Computed values

| compound | case | functional | remark | result |
|---|---|---|---|---|
| perovskite modification of GdScO3 | (001) film at +3% biaxial strain, space group Cc, pseudocubic axes a ≤ b | PBEsol on r²SCAN+rVV10 geometries | not checked against measurements | average a-axis dynamical effective charge of gadolinium 3.91 e; average Gd Born charge Z* parallel to b 3.91 e; mean gadolinium Born dynamical charge along c 3.90 e; average a-axis dynamical effective charge of scandium 3.91 e; average Sc Born charge Z* parallel to b 3.91 e; mean scandium Born dynamical charge along c 3.98 e |
| splitting of adsorbed SiF4 into adsorbed SiF3 and one fluorine adatom on the silicon-terminated (10-11) plane of hexagonal MoSi2 | - | optB88-vdW//rev-vdW-DF2 | not checked against measurements | energy change of the surface reaction, each species adsorbed on its own -0.24 eV |
| anatase TiO2 co-doped with 1 Lu and 1 Ta on Ti sites per 8 formula units | lowest in energy of the arrangements tried, relaxed to σij = 0, P-4 space group, ideal anatase frame with a ≤ b, one domain, fixed-strain response at 0 K | LDA | the same calculation in r2SCAN+rVV10 missed its lab check; functionals disagree on whether it's polar | effective k value along b over ±1 MV/cm 86.9; b-axis polarization induced by an electric field of 1 MV/cm 7.61 μC/cm2; energy storage density at 1 MV/cm along b 2.97 J/cm³ |
| wurtzite GaN with Sr on 4.17% of the cation sites and Si on 4.17% of the cation sites | stress-free, one quasi-random Ga44Sr2Si2N48 cell, single domain | r²SCAN | the same calculation in r2SCAN+rVV10 missed its lab check | piezoelectric modulus d33 2.7 pm/V; piezoelectric modulus d31 -1.4 pm/V; piezoelectric modulus d15 -3.4 pm/V; film piezoelectric modulus d33,f under substrate clamping, along c 1.92 pm/V |